Computed values

AcBaCsCl6 (space group P-31c) by r²SCAN+rVV10 -> DOS-weighted average of E − E_VBM over occupied Ac 5f states -0.54 eV, number of 3p electrons per chlorine atom in filled states 5.6, DOS-weighted average of E − E_VBM over occupied Cl 3p states -0.64 eV
VGa2Br8 (space group C2/m) by r²SCAN+U+rVV10 -> DOS-weighted average of E − E_VBM over occupied Br 4p states -2.65 eV
AlHgTeI (space group P3m1) by r²SCAN+rVV10 -> DOS-weighted average of E − E_VBM over occupied Te 5p states -2.53 eV, number of 5p electrons per iodine atom in filled states 5.3, DOS-weighted average of E − E_VBM over occupied I 5p states -1.66 eV
TiAg3Y3S8 (space group R-3m) by r²SCAN -> DOS-weighted average of E − E_VBM over occupied S 3p states -2.73 eV
Rb2Pd3ZrS6 (space group Fmmm) by r²SCAN -> DOS-weighted average of E − E_VBM over occupied S 3p states -2.75 eV
VIn4Cl6 (space group P4/mnc) by r²SCAN+U+rVV10 -> DOS-weighted average of E − E_VBM over occupied Cl 3p states -3.64 eV
K2TeCl4 (space group I4/mmm) by r²SCAN+rVV10 -> DOS-weighted average of E − E_VBM over occupied Cl 3p states -3.08 eV
MnYCsS3 (space group Cmcm) by r²SCAN+rVV10 -> DOS-weighted average of E − E_VBM over occupied S 3p states -2.26 eV
Cu2MgSnSe4 (space group I-4) by r²SCAN -> DOS-weighted average of E − E_VBM over occupied Se 4p states -3.52 eV
TlCs2Cl3 (space group R-3c) by r²SCAN+rVV10 -> DOS-weighted average of E − E_VBM over occupied Cl 3p states -1.53 eV
FrGdMnSe3 (space group Cmcm) by r²SCAN+rVV10 -> DOS-weighted average of E − E_VBM over occupied Se 4p states -1.88 eV
Pb2BaGeCl8 (space group P2/m) by r²SCAN+rVV10 -> DOS-weighted average of E − E_VBM over occupied Ge 4s states -5.55 eV, number of 4p electrons per germanium atom in filled states 1.4, number of 3p electrons per chlorine atom in filled states 5.5, DOS-weighted average of E − E_VBM over occupied Cl 3p states -1.66 eV
CeLi2KBr6 (space group R3) by r²SCAN+U -> DOS-weighted average of E − E_VBM over occupied Br 4p states -2.20 eV
Tl3OsCl7 (space group Cm) by r²SCAN+rVV10 -> DOS-weighted average of E − E_VBM over occupied Cl 3p states -3.36 eV
AgTlRbCl3 (space group P21/m) by r²SCAN+rVV10 -> DOS-weighted average of E − E_VBM over occupied Ag 4d states -2.13 eV, number of 3p electrons per chlorine atom in filled states 5.6, DOS-weighted average of E − E_VBM over occupied Cl 3p states -1.86 eV
SbI3Br2Cl6 (space group P-1) by r²SCAN+rVV10 -> DOS-weighted average of E − E_VBM over occupied Br 4p states -2.06 eV, number of 3p electrons per chlorine atom in filled states 5.4, DOS-weighted average of E − E_VBM over occupied Cl 3p states -2.49 eV
PaCrBa2S6 (space group P21/c) by r²SCAN -> DOS-weighted average of E − E_VBM over occupied Pa 5f states -1.36 eV, number of 3p electrons per sulfur atom in filled states 4.8, DOS-weighted average of E − E_VBM over occupied S 3p states -1.97 eV
HgYRbI6 (space group P312) by r²SCAN+rVV10 -> DOS-weighted average of E − E_VBM over occupied I 5p states -1.23 eV
Pu2K4Br9 (space group P-3c1) by r²SCAN+U -> DOS-weighted average of E − E_VBM over occupied Br 4p states -4.07 eV
AlAuTe2 (space group Cc) by r²SCAN+rVV10 -> DOS-weighted average of E − E_VBM over occupied Te 5p states -2.95 eV
AuAgY2Se4 (space group P-6m2) by r²SCAN+rVV10 -> DOS-weighted average of E − E_VBM over occupied Se 4p states -2.30 eV
ThCs2Br8 (space group C2/m) by r²SCAN+rVV10 -> DOS-weighted average of E − E_VBM over occupied Br 4p states -1.48 eV
Nd2GeCl2 (space group P-3m1) by r²SCAN+rVV10 -> DOS-weighted average of E − E_VBM over occupied Cl 3p states -4.87 eV
Al2La6SiS14 (space group P3) by r²SCAN -> DOS-weighted average of E − E_VBM over occupied S 3p states -2.01 eV
BaAl2Te4 (space group I422) by r²SCAN+rVV10 -> DOS-weighted average of E − E_VBM over occupied Te 5p states -1.71 eV
GaCsSe2-mC64 by r²SCAN+rVV10 -> DOS-weighted average of E − E_VBM over occupied Se 4p states -1.56 eV
Bi3InBa3 (space group Cmce) by r²SCAN+rVV10 -> DOS-weighted average of E − E_VBM over occupied Bi 6s states -10.11 eV, number of 6p electrons per bismuth atom in filled states 4.4, DOS-weighted average of E − E_VBM over occupied Bi 6p states -1.38 eV
KLiU2S5 (space group I4/mcm) by r²SCAN -> DOS-weighted average of E − E_VBM over occupied S 3p states -2.73 eV
Rb2PuBr2Cl4 (space group C2/m) by r²SCAN+U -> DOS-weighted average of E − E_VBM over occupied Br 4p states -1.01 eV, number of 3p electrons per chlorine atom in filled states 5.4, DOS-weighted average of E − E_VBM over occupied Cl 3p states -1.63 eV
Mo4InS8 (space group F-43m) by r²SCAN -> DOS-weighted average of E − E_VBM over occupied S 3p states -3.67 eV
TlCdRhCl6 (space group P312) by r²SCAN+rVV10 -> DOS-weighted average of E − E_VBM over occupied Rh 4d states -2.09 eV, number of 3p electrons per chlorine atom in filled states 5.4, DOS-weighted average of E − E_VBM over occupied Cl 3p states -2.63 eV
URb3Te4 (space group P2/c) by r²SCAN+rVV10 -> DOS-weighted average of E − E_VBM over occupied Te 5s states -9.53 eV, number of 5p electrons per tellurium atom in filled states 4.7, DOS-weighted average of E − E_VBM over occupied Te 5p states -1.08 eV